Simulation summary

Formula & Space group & Functional & Remark & μ$_e$ ∥ c in a uniaxial crystal [cm²/Vs] \\
\hline
HgBeTe₂ & I-42d & PBEsol, with HSE06's band energies & not converged & 370 \\